Calculated properties

At the SevenNet-0 (machine-learned potential) level, the (11-20) surface of Au2AlSn (P-6m2) (8.2 Å film) shows a surface energy per unit area of 0.45 J/m^2.